An N atom (in C6H19HfInN3O2; bonded to 2 C and Hf; one of 2 alike) of the adsorbed product of the step In-O-H* + Hf(NMe2)4 → In-O-Hf(NMe2)3* + HNMe2 (earlier: InMe3 binds at O-H and loses Me as CH4, then H2O replaces the grafted group's Me with OH, releasing CH4 (twice)) on (101) face of alpha-cristobalite SiO₂ carrying 4.9 hydroxyls per square nanometre as single silanols (0.61 nm⁻² coverage) was studied in r²SCAN+rVV10 (remark: the product may have lower forms), where its N–C bond length equals 1.45 Å, its N–Hf bond length equals 2.00 Å and its perpendicular height above the outermost heavy atom of the adsorbate-free substrate equals 2.2 Å.